Simulation summary

Crystal; Space group; Case; experiment; Theory; Remark; Result
trigonal Zn6STe5; P3m1; biaxially strained by +3% in the (10-10) plane; -; PET-OMat-S (machine-learned potential); -; "energy relative to the unstrained cell 12.80 meV/atom; mean in-plane stress, positive in tension 2.379 GPa"
monoclinic NaIn2Br3; C2/m; C2 site ordering, fraction of unlike pairs = 50%; -; HSE; -; "density 4.018 g/cm³; mean distance to the nearest neighbour 3.107 Å; lattice constant a 7.921 Å; lattice constant b 13.57 Å; lattice constant c 7.998 Å; β of the conventional cell 108.8 °"
orthorhombic CdZnTe2; Pna2_1; -; -; GGA-PBEsol; -; volume 30.7 Å³ per atom
HfTiNb2Si8; P2; -; -; SevenNet-0 (machine-learned potential); -; formation energy -0.56 eV per atom
monoclinic C12H12O4; C2/m; external pressure of 1.5 GPa; -; rVV10; -; lowest optical phonon at the zone centre (negative if imaginary) 36.26 cm⁻¹
8H-silicon carbide; -; -; band gap = 2.86 eV (8H, indirect, exciton gap); GW (G0W0@HSE06); -; calculated band gap 2.80 eV
cubic WNi7; Fm-3m; -; -; SevenNet-l3i5 (machine-learned potential); -; lowest optical phonon at the zone centre (negative if imaginary) 87.92 cm⁻¹
tetragonal YbFe2Ge2; I4/mmm; ferromagnetic (110) planes stacked antiferromagnetically; -; PBEsol+SOC; 4f moments left out; magnetic moment 0.00 μB per atom
tetragonal LuNiGa5; P4/mmm; -; -; mBEEF; -; density of states within about 0.2 eV of the Fermi level 0.357 states/eV per atom
orthorhombic IrCo2Cu2Al; Imm2; external pressure of 12 GPa; -; GGA-PBEsol; -; "lattice constant a 4.061 Å; lattice constant b 4.837 Å; lattice constant c 7.031 Å; density 11.16 g/cm³; mean distance to the nearest neighbour 2.362 Å; shortest distance from Al to its first shell of neighbours 2.352 Å"
Cu2SiTe4; I-42m; -; -; r²SCAN; -; "density 5.704 g/cm³; mean distance to the nearest neighbour 2.535 Å; lattice constant a 5.925 Å; lattice constant c 11.04 Å; mean distance from the Te site to its 3 nearest neighbours 2.537 Å"
La3LuSc2O9; P3m1; -3% biaxial strain in the (0001) plane, other dimensions held; -; MS0; -; electron effective mass 1.75 electron masses
Pb3MgSnSe5; R-3m; R-3m order with 0% unlike pairs; -; PET-OMat-S (machine-learned potential); -; energy relative to the R3m order -1.399 meV/atom
hexagonal hafnium monosulfide; P6_3/mmc; -; -; r²SCAN; -; elastic Debye temperature 396.4 K
trigonal magnesium orthostannate; P-3m1; -; -; SCAN; -; calculated smallest direct gap 2.551 eV
orthorhombic Li3TaNb2Co3Al3; Imm2; Imm2 site ordering, fraction of unlike pairs = 33%; -; r²SCAN; -; volume 13.4 Å³ per atom